DFT results

the elementary step ZnF2* + * → ZnF* + F* on W(110) was studied in harmonic transition-state theory on RPBE//rev-vdW-DF2 (remark: no saddle, as the path falls straight to the products), where its log10 of the backward rate constant in s⁻¹ (300 °C, per site at unit coverages) equals 9.3 and its log10 of the reaction probability per collision from the gas (300 °C) equals 0.0.